formula, space group, case, functional, remark, result, measured
Ta2TiB6, P6/mmm, -, HSE06 hybrid DFT, -, density of states within about 0.2 eV of the Fermi level 0.213 states/eV per atom, -
Y2ZnIn, Fm-3m, +1.5% biaxial strain in the (110) plane, DFT-LDA, -, "density of states within about 0.2 eV of the Fermi level 0.780 states/eV per atom; mean Fermi velocity 3.081 10⁵ m/s; energy relative to the unstrained cell 4.652 meV/atom; mean in-plane stress, positive in tension 2.076 GPa", -
LaScPt2Zn, I-4m2, -3% biaxial strain in the (001) plane, r²SCAN+SOC, -, "density of states within about 0.2 eV of the Fermi level 0.579 states/eV per atom; energy relative to the unstrained cell 16.23 meV/atom; mean in-plane stress, positive in tension -4.504 GPa", -
Sc₃Ni₂Cd, "P4/mmm, #123", -, r2SCAN meta-GGA, -, density of states within about 0.2 eV of the Fermi level 0.655 states/eV per atom; shear modulus (Hill average) 41.90 GPa; Young's modulus (Hill average) 109.5 GPa; elastic constant C11 161.4 GPa; elastic constant C12 59.26 GPa; elastic constant C13 74.80 GPa, -
LaIrCu, "P-6m2, #187", -, GAM, doubtful: it relaxed to a cell whose proportions differ from the given one's by over 8%, density of states within about 0.2 eV of the Fermi level 0.565 states/eV per atom; mean Fermi velocity 3.598 10⁵ m/s; shear modulus (Hill average) 25.54 GPa; Young's modulus (Hill average) 68.95 GPa; elastic constant C11 135.3 GPa; elastic constant C12 86.38 GPa, -
B₂NSb, "R3m, #160", -, r2SCAN meta-GGA, -, density of states within about 0.2 eV of the Fermi level 0.129 states/eV per atom, -
VRh₂Pt, "Ama2, #40", -, vdW-DF-cx, -, density of states within about 0.2 eV of the Fermi level 0.775 states/eV per atom, -
WPd4, I4/mmm, -, DFT-LDA, doubtful, density of states within about 0.2 eV of the Fermi level 1.002 states/eV per atom, -
LiO, P42/mmc, -, WC, -, density of states within about 0.2 eV of the Fermi level 0.420 states/eV per atom, -
B2 PdAl, -, -, MS1, -, density of states within about 0.2 eV of the Fermi level 0.307 states/eV per atom; mean Fermi velocity 10.16 10⁵ m/s, -
Si₂CGe, "P6₃mc, #186", under biaxial strain of -1.5% in the (0001) plane, r²SCAN+D3(BJ), -, "density of states within about 0.2 eV of the Fermi level 0.177 states/eV per atom; energy relative to the unstrained cell 4.836 meV/atom; mean in-plane stress, positive in tension -3.605 GPa", -
Pt5Rh, P4/mmm, -, HSEsol, -, density of states within about 0.2 eV of the Fermi level 1.344 states/eV per atom, -
PtAgIn₆, "P-6m2, #187", -, DFT (PBEsol), -, density of states within about 0.2 eV of the Fermi level 0.404 states/eV per atom, -
Ti₂Ta, "Cmcm, #63", keeping the Ti₂V lattice, HSEsol+SOC, "doubtful: the k-mesh, or the interpolation on it, may be too coarse", density of states within about 0.2 eV of the Fermi level 0.656 states/eV per atom, -
FeGa, "Cmcm, #63", -, r2SCAN meta-GGA, not the ground state, density of states within about 0.2 eV of the Fermi level 0.419 states/eV per atom; mean Fermi velocity 4.895 10⁵ m/s; spin polarisation near the Fermi level -37.02 %; largest spin moment on one atom 2.536 μB, -
MnCuZn₆, "P4/mmm, #123", -, HSE06 hybrid DFT, -, density of states within about 0.2 eV of the Fermi level 0.224 states/eV per atom; spin polarisation near the Fermi level -14.66 %; largest spin moment on one atom 4.201 μB, -
AgIn2NiBiSb, C2, at 4 GPa, HSE06 hybrid DFT, -, density of states within about 0.2 eV of the Fermi level 0.392 states/eV per atom, -
CuAu₅, "Cmmm, #65", -, r2SCAN meta-GGA, -, density of states within about 0.2 eV of the Fermi level 0.257 states/eV per atom, -
TiZrMoSi₆, "P2, #3", -, r²SCAN+SOC, -, density of states within about 0.2 eV of the Fermi level 0.251 states/eV per atom, -
TaNbCN, "R3m, #160", -, r²SCAN-L, -, density of states within about 0.2 eV of the Fermi level 0.287 states/eV per atom; mean Fermi velocity 7.608 10⁵ m/s, -
fluorite-type cobalt disilicide, "Fm-3m, #225", under biaxial strain of +3% in the (110) plane, r²SCAN+rVV10, -, "density of states within about 0.2 eV of the Fermi level 0.342 states/eV per atom; mean Fermi velocity 7.328 10⁵ m/s; Drude plasma energy (mean over directions) 6.328 eV; resistivity times mean free path, ρλ (mean over directions) 9.598 10⁻¹⁶ Ω m²; energy relative to the unstrained cell 20.51 meV/atom; mean in-plane stress, positive in tension 7.803 GPa", unstrained CoSi2 (Fm-3m): plasma energy = 5.8 eV (optical)
Os₃As₂, "P-3m1, #164", -, DFT (PBEsol), -, density of states within about 0.2 eV of the Fermi level 0.708 states/eV per atom; shear modulus (Hill average) 74.78 GPa; Young's modulus (Hill average) 203.7 GPa; elastic constant C11 375.8 GPa; elastic constant C12 224.8 GPa; elastic constant C13 191.4 GPa, -
La₃TeS₂, "P-3m1, #164", -, HSE06 hybrid DFT, -, density of states within about 0.2 eV of the Fermi level 0.464 states/eV per atom; shear modulus (Hill average) 37.04 GPa; Young's modulus (Hill average) 95.43 GPa; elastic constant C11 122.7 GPa; elastic constant C12 41.72 GPa; elastic constant C13 60.60 GPa, -
hafnium ditelluride (HfTe₂), "P6₃mc, #186", under biaxial strain of -1% in the (0001) plane, MS0, -, density of states within about 0.2 eV of the Fermi level 0.272 states/eV per atom, -
Y₂ZnAl, "Amm2, #38", -, r²SCAN-L, -, density of states within about 0.2 eV of the Fermi level 1.002 states/eV per atom; mean Fermi velocity 2.647 10⁵ m/s, -
TiVC, P4/nmm, on the lattice of TiVN, r2SCAN meta-GGA, -, "density of states within about 0.2 eV of the Fermi level 0.692 states/eV per atom; Drude plasma energy (mean over directions) 4.516 eV; Drude plasma energy (in the basal plane) 4.696 eV; Drude plasma energy (along c) 4.135 eV; resistivity times mean free path, ρλ (mean over directions) 8.798 10⁻¹⁶ Ω m²; resistivity times mean free path, ρλ (in the basal plane) 8.201 10⁻¹⁶ Ω m²", -
Ti₃NbIn₂, "P4/mmm, #123", at p = 10 GPa, r2SCAN meta-GGA, -, density of states within about 0.2 eV of the Fermi level 0.611 states/eV per atom, -
Sc₂SiGe, "Amm2, #38", -, N12-SX, -, density of states within about 0.2 eV of the Fermi level 0.367 states/eV per atom; mean Fermi velocity 6.211 10⁵ m/s, -
ZrTiAg, "I4mm, #107", -, WC, -, density of states within about 0.2 eV of the Fermi level 0.742 states/eV per atom; mean Fermi velocity 3.128 10⁵ m/s, -
SnCd₃SeTe₃, "R3m, #160", -, N12, -, density of states within about 0.2 eV of the Fermi level 0.046 states/eV per atom, -
Ti₃Mo₂, "R-3m, #166", -, HISS, -, density of states within about 0.2 eV of the Fermi level 0.579 states/eV per atom, -
C15b ZrNi₅, -, -, PBEsol+SOC, -, "density of states within about 0.2 eV of the Fermi level 1.219 states/eV per atom; largest spin moment on one atom 0.220 μB; largest orbital moment on one atom, in size 0.041 μB", -